Computed values

We ran optB88-vdW//rev-vdW-DF2 on the surface reaction Co(CH₃)Cl_ads → CoCl_ads + CH₃_ads over Co(0001) (remark: the same calculation in rev-vdW-DF2 missed its lab check) and found that its activation barrier from the adsorbed reactant is 0.48 eV. We ran r2SCAN+rVV10 on one Mg atom on a defect-free, freestanding hexagonal SiO₂ bilayer (remark: this method missed its lab check) and found that its binding energy (at its deepest site, against the free atom, positive if bound) is 0.11 eV, its energy relative to the free atom (at the transition state for passing through) is 1.21 eV, its energy relative to bulk Mg (at its deepest site) is 1.70 eV and its energy relative to bulk Mg (at the transition state for passing through) is 3.02 eV. We ran r2SCAN on Pd on the In site (Pd_In) in bixbyite indium(III) oxide (Ia3̄) (defect charge +1, at the In position coordinated by 6 oxygen atoms at 2.18 Å) and found that its Bader charge of O (mean over 6 atoms 2.0 Å from the defect's centre) is -1.11 e, its Bader charge of In (mean over 6 atoms 3.3 Å from the defect's centre) is 1.93 e, its Bader charge of In (mean over 4 atoms 3.8 Å from the defect's centre) is 1.93 e and its Bader charge of O (mean over 2 atoms 4.1 Å from the defect's centre) is -1.28 e. We ran r2SCAN+rVV10 on the band of the twist of NH2 bonded to N and Ru (mixed with the rock of NH2 bonded to N and Ru; one mode per cell) at the reacting site after the step N2H4 → NHNH2* + H* (N2H4 dissociates at a bond to H) on Ru(0001) (clean) (cell covering 1.0 square nanometres) (remark: the product may have lower forms) and found that its share of the named motion in the band is 69 %. We ran transition-state theory with Eckart tunneling on r2SCAN-D4//ωB97X-D3(BJ) on the gas-phase addition of HCl to WOF₄ to form W(OH)ClF₄ (remark: not checked against measurements; may be far slower at low pressure) and found that its log10 of the rate constant in cm³ molecule⁻¹ s⁻¹ (100 °C, high-pressure limit) is -21.5, its log10 of the rate constant in cm³ molecule⁻¹ s⁻¹ (200 °C, high-pressure limit) is -19.8, its log10 of the rate constant in cm³ molecule⁻¹ s⁻¹ (300 °C, high-pressure limit) is -18.6 and its log10 of the rate constant in cm³ molecule⁻¹ s⁻¹ (400 °C, high-pressure limit) is -17.7. When an O atom (bonded to 2 In and 2 Ga; 3.33 Å from the defect) at an O vacancy (charge 0; the missing O was bonded to 2 In and 1 Zn; nearest metals In at 1.6 Å, In at 2.3 Å, Ga at 2.8 Å, Zn at 2.9 Å and Ga at 3.4 Å) in amorphous InGaZnO_x (In/Ga/Zn molar ratio 3/2/1) is calculated with r2SCAN (remark: not checked against measurements; a learned potential made the glass; with the core hole its sign may differ), the initial-state O 1s binding-energy shift (relative to its element's mean in the defect-free film) is 0.29 eV and the initial-state O 1s binding-energy shift (relative to the same atom without the defect) is -0.06 eV. When the reaction O-[C3H9Si]* + Mo(NtBu)2(NMe2)2 → O-Mo(NtBu)2(NMe2)* + [C3H9Si]NMe2 (Mo(NtBu)2(NMe2)2 = bis(tert-butylimido)bis(dimethylamido)molybdenum) at a full inhibitor layer of (dimethylamino)trimethylsilane (bound by SiMe3(NMe2) + H* → SiC3H9* + C2H7N; 2.7 per nm²), less one molecule per cell, on a-Al₂O₃ with an OH site density of 7.2 sites/nm² (cell footprint 1.11 nm²) is calculated with optB88-vdW//r2SCAN+rVV10 (remark: not checked against measurements; crowded by its periodic images; one patch of a glass that a learned potential made; the slab has a lower form), the activation barrier (from the adsorbed state) is 1.76 eV. We ran r2SCAN ΔSCF on r2SCAN+rVV10 geometries on a Br atom (bonded to Si of the surface) of adsorbed atomic Br on bare Pnma-NiSi(010) (shortest cell edge along b) (coverage 0.89 × 10¹⁴ cm⁻²) (remark: not checked against measurements; the thin slab distorts; the surface is metastable, as it has a lower form) and found that its core-level Br 3d5/2 binding-energy shift (relative to Br bonded to H in gaseous HBr, after adding the adsorbate-free surface's work function) is -3.80 eV, its initial-state part of the Br 3d5/2 shift (relative to Br bonded to H in gaseous HBr, after adding the adsorbate-free surface's work function) is -0.29 eV and its final-state (screening) part of the Br 3d5/2 shift (relative to Br bonded to H in gaseous HBr, after adding the adsorbate-free surface's work function) is -3.51 eV. When La on Ta's site in ferroelectric LiTaO3 (R3c) (in the growth that favours it most, with chemical potentials relative to the elements of -8.2 eV for La and -8.51 eV for Ta) is calculated with r2SCAN with HSE06 band edges (remark: not converged with the cell's size; not checked against measurements), the formation energy with Fermi level at valence band top (charge +3) is 1.44 eV, the formation energy with Fermi level at valence band top (charge +2) is 2.45 eV, the formation energy with Fermi level at valence band top (charge +1) is 4.11 eV, the formation energy with Fermi level at valence band top (charge 0) is 5.35 eV, the formation energy with Fermi level at valence band top (charge -2) is 8.05 eV and the formation energy with Fermi level in mid gap is 2.61 eV. When interstitial H in amorphous In-Ga oxide (In:Ga = 3:1) (Fermi level at the conduction band minimum, against ½H2) is calculated with DD-PBE0 (remark: a learned potential made the glass; the activation energy is too high, to judge by measurements), the standard deviation over samples of the lowest formation energy plus long-range migration barrier (charge +1) is 0.09 eV. When an intermediate formed when TaBr₅ undergoes gas-phase ligand exchange with AlCl₃ to yield TaBr₄Cl and AlBrCl₂ (singlet state, old and new bonds both present) is calculated with r2SCAN-D4//ωB97X-D3(BJ) (remark: not checked against measurements), the enthalpy at 298 K relative to the separated reactants is -89.3 kJ/mol. When SiH3 adsorbed on Si-terminated NbSi2(10-12) is calculated with RPBE//rev-vdW-DF2 (remark: the same calculation in rev-vdW-DF2 missed its lab check), the formation energy (against SiH4(g) and H2(g)) is -0.40 eV. When Mn at a substitutional site (Mn_Fe) in bcc iron is calculated with PBEsol, the local moment on the solute is 1.0 μB and the change in the total moment from the defect is -1.2 μB. We ran r2SCAN on r2SCAN+rVV10 geometries on a vacuum-separated ZrO₂ (001) slab containing 6 cation planes and constructed from the non-centrosymmetric orthorhombic structure (space group Pca2_1) (polar c axis, 1 O replaced by 2 Cl apiece on each surface per 27 Å² cell, faces labeled by the as-cut polarization) (remark: not checked against measurements; the film left that phase as it relaxed, and what it became depends on the search; rough, as the bare film leaves this phase) and found that its energy change from the bare film (per O replaced by 2 Cl, taking up HCl and giving off H2O, negative if favorable) is -0.962 eV. When Pca2₁ ZrO₂ with 12.5% Ti on the cation sites (0 GPa, one Zr₂₈Ti₄O₆₄ quasirandom supercell, spatially uniform +P to −P switching, cross-plane oxygen motion through Pbcm) is calculated with PBEsol (remark: not checked against measurements), the switching barrier is 104.0 meV per formula unit, the energy of the reversed state relative to the start, with the dopants left in place is -0.1 meV per formula unit and the spontaneous polarization (half the charge switched along c) is 69.3 μC/cm². When C on O's site next to N on O's site in beta-Ga2O3 (C2/m) (in its lowest form at each charge) is calculated with DD-r2SCAN (remark: not checked against measurements), the lowest principal value of the elastic dipole (positive if it expands the crystal) (charge -1, Fermi level at the valence band top) is -5.0 eV, the middle principal value of the elastic dipole (positive if it expands the crystal) (charge -1, Fermi level at the valence band top) is 11.0 eV and the highest principal value of the elastic dipole (positive if it expands the crystal) (charge -1, Fermi level at the valence band top) is 13.9 eV. We ran r2SCAN+rVV10 on the reaction OH* + aniline → NHPh* + H2O (surface group's replacement) on hydroxylated MgO(111), 13.1 bridging OH/nm² (cell cross-section 0.91 nm² parallel to the surface) (remark: the product isn't quite the equation's) and found that its length of the new Mg-N bond in the product is 2.25 Å. We ran PBE0-D3(BJ)//ωB97X-D3(BJ) on the gas-phase ion-pair formation e⁻ + EtCpH → C5H5⁻ (SMILES [C]1=CC=CC1) + C2H5⁺ + e⁻ (parent molecule: 1-ethylcyclopentadiene) (remark: not checked against measurements) and found that its thermochemical threshold energy at 0 K is 11.52 eV. When an ordered monolayer of the sulfonic acid C12H26O3S (R-SO3H → RSO3* + ½ H2, R = dodecyl) on bare (100) surface of TiN (areal density 3.74 nm⁻², 1-molecule supercell) is calculated with rev-vdW-DF2 (remark: this kind of calculation missed its lab check; such tilts were far too large), the tilt of the tails from the surface normal is 53 degrees. We ran PBEsol on a 3-atom Pt cluster on the bare (001) surface of tetragonal, β-Mo₂N-type W₂N (unreacted with the surface) (remark: the same calculation in r2SCAN+rVV10 missed its lab check; a much lower form may have been missed; rests on an intact structure that is metastable against reacting with the surface; the surface is metastable, as it has a lower form; the flat form isn't level) and found that its energy of the heaped or upright form less the flat-lying form is 3.53 eV. When Si on the Sb site (Si_Sb) in cubic gallium antimonide (q = -1, defect density 1×10²⁰ cm⁻³, without phonon-carrier scattering) is calculated with HSE06 (partly with r2SCAN force constants) + T-matrix and Boltzmann transport (remark: the same calculation in r2SCAN missed its lab check on dopants that give free carriers; the defect's scattering is probably a little low), the lattice thermal conductivity at 300 K (with only the defect's force-constant change) is 37.9 W/(m K). When Ge on W's site in 2H-WS2 (P63/mmc) is calculated with r2SCAN+rVV10 with HSE06 band edges, the transition level above valence band (0/-1) is 0.35 eV, the transition level below conduction band (0/-1) is 1.23 eV, the transition level above valence band (-1/-2) is 0.92 eV and the transition level below conduction band (-1/-2) is 0.66 eV. When the etch step (*Ge)(*GeH)2GeH + HF(g) + HF(g) → (*Ge)(*GeH)2GeF + HF(g) + H2(g) (HF replacing H, with a second HF as the proton's relay) on H-terminated Ge(110) (one H per surface Ge atom) (computational cell spanning 1.36 nm² in the surface plane) is calculated with HSE06-D3(BJ)//r2SCAN+rVV10 with a CCSD(T) cluster correction (remark: not checked against measurements), the co-adsorption energy of both molecules before reaction (negative if bound) is -0.38 eV, the reaction energy (from the separated reactants to the separated products) is -0.25 eV, the reaction energy (from the separated reactants to the adsorbed products, before desorption) is -0.68 eV and the desorption energy of both gaseous products is 0.43 eV. We ran r2SCAN on a vacant O site with NH introduced, near the interface of amorphous Al₂O₃ on amorphous InGaZnO₄ (d_int = 6.4 Å (in a-InGaZnO₄, from interface #1)) (remark: one site in one model; a metastable level in HSE06; the glass itself may hold the carrier; the same calculation in HSE06 missed its lab check) and found that its transition level above valence band of amorphous InGaZnO4 (+1/0) is 0.50 eV. When an N atom (bonded to 1 Si at 1.71 Å and 3 Al at 1.85 to 1.98 Å; 0.6 Å into the amorphous Al2O3 from the interface) in a stack of amorphous Al₂O₃/amorphous Si₃N₄ heterostructure is calculated with PBEsol ΔSCF on HSE06 geometries (remark: atoms' shifts narrowly missed their lab check; one small model of the interface; the band offset between the layers probably has the wrong sign), the core-level N 1s binding-energy shift (relative to the mean line inside the amorphous Si3N4) is -0.02 eV, the initial-state part of the N 1s shift (relative to the mean line inside the amorphous Si3N4) is -0.02 eV and the final-state (screening) part of the N 1s shift (relative to the mean line inside the amorphous Si3N4) is 0.00 eV. When the reaction Mo(PhEt)2 → Mo(PhEt)* + PhEt (Mo(PhEt)2 = bis(ethylbenzene)molybdenum) on a-SiO₂ with an OH site density of 4.1 sites/nm² (cell footprint 1.45 nm²) is calculated with optB88-vdW//r2SCAN+rVV10 (remark: r2SCAN+rVV10 missed its lab check on barriers; a lower path may exist; from a constrained structure, not a true saddle; one patch of a glass that a learned potential made; the slab has a lower form), the activation barrier (from the adsorbed state) is 2.26 eV and the transition-state energy (relative to the separated reactants) is 0.81 eV. When the gas-phase oxidative addition Ir(CH2CHCH2)(CO)3 + SiH2Cl2 → Ir(CH2CHCH2)(SiH2Cl)Cl(CO)3 is calculated with ωB97X-D3(BJ), the Hirshfeld charge on the Ir in the product is 0.10 e. When an isolated pair of neutral Cl and La atoms (lowest electronic state found, classical scattering by the repulsive part of the potential, by centre-of-mass energy) is calculated with scalar-relativistic Hartree-Fock (remark: not checked against measurements), the momentum-transfer cross section (at 100 eV) is 4.92 Å², the momentum-transfer cross section (at 300 eV) is 2.91 Å², the momentum-transfer cross section (at 1000 eV) is 1.41 Å² and the momentum-transfer cross section (at 3000 eV) is 0.683 Å². When gaseous ZnCp (name: (cyclopentadienyl)zinc) is calculated with ωB97M-V//ωB97X-D3(BJ), the Zn 4s share of the extra electron's orbital in the relaxed anion is 92 %, the C 2p share of the extra electron's orbital in the relaxed anion is 5 % and the root-mean-square radius of the extra electron's orbital in the relaxed anion is 1.9 Å. We ran r2SCAN on interstitial H at the Σ5 (310)[001] symmetric tilt grain boundary in CsCl-type RhAl (one solute atom per 0.84 nm²) (remark: not checked against measurements) and found that its Rice-Wang change in the work of separation per solute atom (negative if embrittling) (solute at its most stable site on either fracture surface) is -0.67 eV, its change in the work of separation per area (solute at its most stable site on either fracture surface) is -0.13 J/m² and its free-surface segregation energy from an interstitial site in bulk RhAl (negative if bound) (solute at its most stable site on either fracture surface) is -2.14 eV. When atomic F adsorbate/Mo(110) system is calculated with detailed balance with unit sticking on RPBE//rev-vdW-DF2 (remark: the same calculation in rev-vdW-DF2 missed its lab check on binding energies), the log10 of the desorption rate constant in s⁻¹ (200 °C) is -34.1, the log10 of the desorption rate constant in s⁻¹ (300 °C) is -25.6 and the log10 of the desorption rate constant in s⁻¹ (400 °C) is -19.6. When Mo(NH₂)(CO)* → Mo(NH₂)* + CO* on the Mo/N-terminated β-Mo₂N(001) surface is calculated with rev-vdW-DF2, the Mo-C distance in the transition state (breaking bond) is 3.54 Å, the magnitude of the transition state's imaginary frequency (rigid slab) is 61 cm-1, the net Bader charge on the adsorbate in the transition state is -0.71 e and the zero-point correction to the forward barrier is -0.01 eV.